Calculated properties

When GeTe (space group R3m) (polar rhombohedral structure, in compression along [0001], other stresses relaxed) is calculated with RPBE, the compressive Cauchy stress at a compressive strain of 0.8% is 0.15 GPa, the compressive Cauchy stress at a compressive strain of 2% is 0.39 GPa, the compressive Cauchy stress at a compressive strain of 4% is 0.89 GPa and the compressive Cauchy stress at a compressive strain of 6% is 1.51 GPa.
We ran DFT (PBEsol) on AlN (aluminum nitride) (space group P6_3mc, no. 186) (hexagonal wurtzite, compressive loading parallel to [2-1-10], cell otherwise free to deform) (remark: past the first instability in r2SCAN) and found that its compressive Cauchy stress at a compressive strain of 14% is 66.4 GPa.
We ran RPBE on PtAl2 (platinum dialuminide) (space group Fm-3m, no. 225) (C1 fluorite lattice, compression ∥ [100], all other σ_ij = 0) (remark: past the first instability in r2SCAN) and found that its compressive Cauchy stress at a compressive strain of 24% is 56.4 GPa, its compressive Cauchy stress at a compressive strain of 26% is 68.6 GPa, its compressive Cauchy stress at a compressive strain of 28% is 82.4 GPa and its compressive Cauchy stress at a compressive strain of 30% is 98.0 GPa.
When BAs (space group F-43m) (in compression along [100], other stresses relaxed) is calculated with DFT (PBEsol), the compressive Cauchy stress at a compressive strain of 24% is 29.2 GPa, the compressive Cauchy stress at a compressive strain of 26% is 28.9 GPa and the compressive Cauchy stress at a compressive strain of 28% is 28.5 GPa.